Computed values

At the transition-state theory on HSE06-D3(BJ)//r2SCAN+rVV10 level, MoO2Cl2 adsorbed on a full inhibitor layer of (dimethylamino)trimethylsilane (bound by SiMe3(NMe2) + H* → SiC3H9* + C2H7N; 2.5 per nm²) on a-Si2N2O with NH2, OH and NH surface densities of 1.7, 3.4 and 3.4 nm⁻² (surface cell area 1.18 nm², p = 10 Pa) (remark: not checked against measurements; one patch of a glass that a learned potential made; the slab has a lower form; with estimated vibrations) shows a log10 of the equilibrium fractional coverage by the intact molecule, ignoring reactions (400 °C) of -9.2.

At the r2SCAN+rVV10 level, SiH2Cl2 adsorbed on bare β-Mo2N(001) (coverage 0.69 per nm², intact) (remark: the surface is metastable, as it has a lower form; at best metastable, as a reacted form is lower in r2SCAN+rVV10) shows a shortest bond from adsorbate Cl to surface Mo of 2.70 Å, a shortest bond from adsorbate H to surface Mo of 2.04 Å, a shortest bond from adsorbate Si to surface N of 1.73 Å, a largest change in Si-H bond length on adsorption of 0.125 Å and a largest change in Si-Cl bond length on adsorption of 0.121 Å.

At the r2SCAN+rVV10 level, the reaction RuCpEt(CO)2 → Ru(C5H5)Et(CO)* + CO* (RuCpEt(CO)2 = dicarbonyl(cyclopentadienyl)(ethyl)ruthenium) at a full inhibitor layer of aniline (bound by aniline → C6H6N* + ½ H2; 1.9 per nm²) on bare (0001) face of ruthenium (simulation cell cross-section 1.57 nm²) (remark: the inhibitors move aside, over an unknown barrier) shows a Bader charge of the reacting C atom at the transition state of 0.71 e.

At the RPBE ΔSCF on r2SCAN+rVV10 geometries level, an F atom (bonded to C) of gaseous fluoromethane (CH3F) (single molecule in vacuum) shows a core-level F 1s binding energy (from the vacuum level, calibrated to one measured line) of 692.83 eV and a core-level F 1s binding-energy shift (relative to F bonded to H in gaseous HF) of -1.48 eV.

At the rev-vdW-DF2 level, Co(CO) on Co(0001) shows a net Bader charge on the adsorbate of -0.35 e, a work function change on adsorption (one adsorbate per 0.85 nm²) of -0.15 eV and a highest harmonic wavenumber of the adsorbate of 1434 cm-1.

According to r²SCAN, polar orthorhombic (Pca21) ZrO2 ((001) film at -2% biaxial strain, uniform polarization reversal through the tetragonal structure) (remark: not checked against measurements) has a switching barrier of 45.4 meV per formula unit and a spontaneous polarization (half the charge switched along c) of 59.1 μC/cm².

At the LDA level, perovskite CaTiO3 with 6 Hf for Ti in 8 formula units (one quasi-random cell, stress-free, space group P1, pseudocubic axes a ≤ b ≤ c, single domain at 0 K and fixed strain) (remark: the same calculation in r2SCAN+rVV10 missed its lab check; the cell is polar, so this may be a frozen ferroelectric's response; r2SCAN+rVV10 overestimates undoped CaTiO3's permittivity) shows a mean static permittivity of 37.6, a static permittivity along a of 52.6, a static permittivity along b of 33.8 and a static permittivity along c of 26.3.

According to rev-vdW-DF2 on r2SCAN+rVV10 geometries, the reaction Ti-O + H2O → Ti-OH + H-O of one molecule with one Ti-O bond in amorphous TiSi2O6 (at one 1.75 Å bond picked for a low transition state, with the attacked Ti bonded to 4 O, and the leaving O to 2 Ti at an angle of 99° to the bond) (remark: not checked against measurements; a learned potential made the glass; other bonds change too; the search is unsure in glasses with a metal; counted from a lower form of the glass) has an energy of the molecule beside the bond before it reacts (relative to the free gas and the empty glass) of -1.20 eV.

At the RPBE//r2SCAN+rVV10 level, the reaction I* + H* → HI(g) (recombinative desorption) at the two atoms of one dimer (Si-I and Si-H) on clean Si(001)-(2×1) apart from the reaction site (periodic surface cell, 2.36 nm²) (remark: r2SCAN+rVV10 missed its lab check on barriers; no saddle was found) shows an activation barrier of 2.35 eV.

At the r²SCAN level, polar orthorhombic (Pca21) ZrO2 with Sr on 3.12% of the cation sites and Ta on 6.25% of the cation sites (fully relaxed, one Zr29Ta2SrO64 special quasirandom structure (SQS), single-domain, x_1 along the long axis and x_3 along P, with P referenced to fluorite) (remark: not checked against measurements) shows a piezoelectric constant d33 of -1.9 pm/V, a piezoelectric constant d31 of -4.9 pm/V, a piezoelectric constant d32 of -2.8 pm/V, a piezoelectric constant d15 of -3.7 pm/V, a piezoelectric constant d24 of 9.5 pm/V and a piezoelectric constant d33,f of a clamped film (along c) of -4.17 pm/V.

According to r2SCAN+rVV10, the reaction Al(CH3)3(g) → Al(CH3)2* + CH3* (dissociative adsorption) at two neighbouring top atoms (bare Si and bare Si) on otherwise H-covered (0001) surface of 4H-SiC (periodic surface cell, 0.98 nm²) (remark: this method missed its lab check on barriers; a spin crossing wasn't calculated; no saddle was found) has an activation barrier (from the start of the path) of 0.00 eV.

At the PBE0-D3(BJ)//ωB97X-D3(BJ) level, the gas-phase dissociative electron attachment e⁻ + MgCl(NEt2) → Mg(NEt2)⁻ + Cl (remark: not checked against measurements) shows a thermochemical threshold energy at 0 K of 3.79 eV.